Simulation summary

HgGeSe [P3m1] | rev-vdW-DF2 | C$_{33}$: 19.20 GPa | C$_{44}$: 10.66 GPa | Hill-averaged Poisson ratio: 0.334 | v$_{L}$ (polycrystal): 1.938 km/s | polycrystalline shear wave velocity: 0.967 km/s | Debye temperature (elastic): 109.5 K
CsRbBr$_{2}$I$_{4}$ [R$\bar{3}$m] | hybrid DFT (HSE06) | C$_{33}$: 21.97 GPa | C$_{44}$: 2.01 GPa | Hill-averaged Poisson ratio: 0.339 | v$_{L}$ (polycrystal): 1.563 km/s | polycrystalline shear wave velocity: 0.771 km/s | Debye temperature (elastic): 71.60 K
Na$_{2}$LiCoH$_{6}$ [P$\bar{3}$m1] | DFT-PBEsol | C$_{33}$: 70.08 GPa | C$_{44}$: 7.40 GPa | Hill-averaged Poisson ratio: 0.198 | v$_{L}$ (polycrystal): 4.762 km/s | polycrystalline shear wave velocity: 2.922 km/s | Debye temperature (elastic): 441.0 K
BiInCl$_{6}$ [R$\bar{3}$] | vdW-DF-cx | C$_{33}$: 43.28 GPa | C$_{44}$: 19.87 GPa | Hill-averaged Poisson ratio: 0.280 | v$_{L}$ (polycrystal): 3.369 km/s | polycrystalline shear wave velocity: 1.863 km/s | Debye temperature (elastic): 207.6 K